DFT results

formula, symmetry, system, theory, remark, result, experiment
rhombohedral zinc selenide (ZnSe), R-3m, -, r2SCAN+D3(BJ), -, harmonic mean of the directional hole effective masses 0.421 m0, "ZnSe (phase not stated): hole mass = 0.6 m_e (300 K, zincblende and wurtzite not distinguished)"
hexagonal Pd2Sn, P-62m, "(10-10) slab, 12.8 Å film", BEEF-vdW, -, work function 4.79 eV, -
tetragonal Sc3Pd12Sb, P4/mmm, "neutral missing scandium atom (V_{Sc}) (site 2 of 2), 32-atom cell, from the pure elements", DFT-PBEsol, -, formation energy E_f 5.26 eV, -
orthorhombic ordered InP0.5As0.5, Pca21, "neutral arsenic on the indium site (As_{In}) (next to 1 As and 3 P), 32-atom cell, from the pure elements", DFT-PBEsol, -, formation energy E_f 1.01 eV, -
K3TaNb2O9, Pm, "neutral O vacancy (site 7 of 9), 30-atom cell, from the pure elements", DFT-HSE06, doubtful: it includes the strain energy of another functional's geometry, formation energy E_f 5.65 eV, -
tetragonal Zr3Fe2Ir, P4/mmm, "(110) slab, 9.0 Å film", DFT (LDA), doubtful, work function 3.68 eV, -
orthorhombic Pb6SnS7, Immm, "neutral missing lead atom (V_{Pb}) (site 3 of 3), 28-atom cell", HISS+SOC, -, theoretical widest band gap in the vicinity of the Fermi level 0.872 eV; theoretical occupied-unoccupied gap 0.872 eV, -
monoclinic SrTiP2O8, C2/c, "phosphorus-site arsenic (As_{P}), 1 in 8", PET-OMat-S (machine-learned potential), -, ΔE_sub 4.14 eV, -